Calculated properties

r2SCAN+rVV10 run on film of BaNbO3 (110) on V (110), fit 2 finished: work of separation W_sep = 2.85 J m⁻², shortest interatomic distance across the interface = 1.89 Å, Φ(BaNbO3) − Φ(V) = -2.25 eV
r2SCAN+rVV10 run on film of KMgF3 (100) on RbYS2 (11-20) finished: work of separation W_sep = 0.569 J m⁻², shortest interatomic distance across the interface = 2.32 Å, interfacial dipole = -0.155 eV
hybrid DFT (HSE06) run on β-Si3N4 (P63/m) finished: calculated band gap Eg = 5.8 eV; vs experiment: Si3N4 (amorphous): band gap 5.0 eV (approximate value)
hybrid DFT (HSE06) run on ordered W0.5Mo0.5C (P-6m2) finished: calculated band gap Eg = 0.0 eV; vs experiment: band gap 0 eV (hexagonal, a metal, no gap)
r2SCAN+rVV10 with HSE06 band edges run on ZnO (11-20)/CaGeN2 (001) finished: band offset VBM(ZnO) − VBM(CaGeN2) = -0.169 eV, band offset CBM(ZnO) − CBM(CaGeN2) = -1.66 eV
r2SCAN+rVV10 run on Fm-3m Au(111) on P21/c Sr2B2O5(001) (remark: this method failed a lab check: work of separation) finished: work of separation W_sep = 0.663 J m⁻²
DFT (r2SCAN) run on zinc orthosilicate (Fd-3m) finished: G = 83 GPa, modulus of elasticity = 220 GPa
r2SCAN+rVV10 with HSE06 band edges run on GeS (001)/SrO (100) finished: band offset VBM(GeS) − VBM(SrO) = 1.73 eV, band offset CBM(GeS) − CBM(SrO) = -1.35 eV
DFT (r2SCAN) run on Ru on InGaAs2(110) finished: areal energy density of the interface = 1.05 J m⁻²
r2SCAN+rVV10 with HSE06 band edges run on SmSF (001)/GaAs (100), fit 2 (remark: 4f levels left out) finished: band offset VBM(SmSF) − VBM(GaAs) = -2.25 eV, band offset CBM(SmSF) − CBM(GaAs) = -1.51 eV
r2SCAN+rVV10 run on Ta4CN (P312) finished: theoretical density = 15.46 g cm⁻³, ΔE vs. competing phases = 16 meV/atom, E_coh = 8.54 eV atom⁻¹, electronic density of states at the Fermi level N(EF) = 0.30 per eV per atom
r2SCAN+rVV10 run on Fm-3m Ni(100) on Fm-3m CaS(100) finished: shortest interatomic distance across the interface = 2.27 Å, interfacial dipole = 2.67 eV
r2SCAN+rVV10 run on film of Ti5Se4 (100) on NaCl (100), fit 3 finished: shortest interatomic distance across the interface = 2.65 Å, interfacial dipole = 0.541 eV
r2SCAN+rVV10 with HSE06 band edges run on Ba3TiS5 (001)/cubic SrZrO3 (100) finished: band offset VBM(Ba3TiS5) − VBM(SrZrO3) = 2.78 eV, band offset CBM(Ba3TiS5) − CBM(SrZrO3) = 0.139 eV
r2SCAN+rVV10 run on Fm-3m ScAs(100) on P42/mnm TiO2(100) finished: shortest interatomic distance across the interface = 2.07 Å, interfacial dipole = -1.16 eV
DFT (r2SCAN) run on TiTa2GeC2 (P63mc) finished: theoretical density = 10.91 g cm⁻³, E_coh = 7.34 eV atom⁻¹, electronic density of states at the Fermi level N(EF) = 0.318 per eV per atom